First-principles data

At the DFT (PBEsol) level, Mn3Fe9Co2Ni (Cm) (remark: doubtful) shows a density of states within about 0.4 eV of the Fermi level of 1.468 states/eV per atom, a spin polarisation near the Fermi level of 1.63 %, a largest spin moment on one atom of 1.294 μB and an energy of mixing from MnFe3Ni and MnFe3Co in the R3m structure of -0.036 meV/atom.
According to DFT (PBEsol), BaSc4Al5 (P4/mmm) has a density of states within about 0.4 eV of the Fermi level of 0.605 states/eV per atom.
At the DFT (PBEsol) level, Pd substituting for Cu in Cu2GeTe3 (Cm) (1 in 10) shows a density of states within about 0.4 eV of the Fermi level of 0.284 states/eV per atom.
At the hybrid DFT (HSE06) level, a Cd-on-Zn substitution (CdZn) in MgAuZn2 (I4/mmm, no. 139) (substitution level 1/16) (remark: doubtful) shows a density of states within about 0.4 eV of the Fermi level of 0.208 states/eV per atom.
At the TASK level, the neutral Pd vacancy (VPd) in La2Pd2Bi (P4/mbm, no. 127) (30-atom supercell) shows a density of states within about 0.4 eV of the Fermi level of 0.513 states/eV per atom.
According to OFR2, Ti2V3Fe (R-3m, no. 166) has a density of states within about 0.4 eV of the Fermi level of 1.083 states/eV per atom.
At the r²SCAN+D3(BJ)-ATM level, a neutral O interstitial in Hf5S2Se6Te2 (P3m1) (45-atom cell) shows a density of states within about 0.4 eV of the Fermi level of 0.167 states/eV per atom.
According to DFT (r2SCAN), a Pd-on-Al substitution (PdAl) (next to 9 Al and 3 Mn) in γ2-Mn5Al8 (substitution level 1/16) has a density of states within about 0.4 eV of the Fermi level of 0.435 states/eV per atom, a spin polarisation near the Fermi level of -33.57 % and a largest spin moment on one atom of 3.404 μB.